Calculated properties

- monoclinic HfO<sub>2</sub>, Y<sub>Hf</sub>-H<sub>i</sub> complex, charge -1, spin 1/2, about C1 symmetry, nucleus: Hf with 7 O at 2.05 to 2.24 Å, 3.54 Å from the atom with the most spin: DD-PBE0 on HSE06 geometries (remark: hardly checked against measurements for such a metal; this charge is never the stable one; the orbital term is left out, and may be large; the isotropic part lacks core polarization) ¹⁷⁷Hf isotropic hyperfine parameter a<sub>iso</sub> 13.5 MHz, ¹⁷⁷Hf dipolar HFC A<sub>dip</sub> (A∥ = A<sub>iso</sub> + 2A_dip) -0.39 MHz